{"compound": "SiH2Cl on EtCp-precovered (1.9 nm⁻²) Co/Si-terminated CoSi(100)", "system": "surface cell area 1.56 nm²", "method": "rev-vdW-DF2", "minimum adsorbate–surface Si–Co distance [Å]": 2.23, "shortest Si(adsorbate)–Si(surface) bond length [Å]": 2.58, "minimum adsorbate–surface H–Co distance [Å]": 1.58, "minimum adsorbate–surface Cl–Co distance [Å]": 2.44, "longest silicon-hydrogen bond length in the adsorbate [Å]": 1.82, "intra-adsorbate Si–Cl bond length [Å]": 2.28}